## single adsorbed nickel atom on (0001)-oriented cobalt strained 3% in biaxial tension
RPBE results
shortest distance to an Co atom at the most stable adsorption site: 2.32 angstrom
adatom height at the lowest-energy site, relative to the outermost atom of the clean surface: 1.74 angstrom
Bader charge q in the most favorable site: -0.08 e
magnitude of the adatom's Hirshfeld magnetic moment (spin only) at the lowest-energy site: 0.97 μ_B
energy in the hcp hollow less that in the fcc hollow: -0.114 eV